With optB86b-vdW, we obtain for an antiparallel bilayer of Bi2Se3 sliding from AbCaB CbAcB to AbCaB AcBaC stacking (registry given bottom first, anions in caps) (remark: not checked against measurements; sensitive to the choice of valence shells) a Frenkel-Kontorova shear soliton energy of 0.867 eV/nm, a Frenkel-Kontorova tensile soliton energy of 1.436 eV/nm and a tensile domain wall thickness in the FK model of 5.46 nm.